With r2SCAN meta-GGA, we obtain for an isolated Rh impurity in BeCoB (Pnma, no. 62) a heat of solution of rhodium on the cobalt sublattice of -0.64 eV, a Co-site substitutional solution enthalpy of Rh at solute saturation of 0.94 eV and a relaxation volume of Rh on the Co site of 5.0 Å³.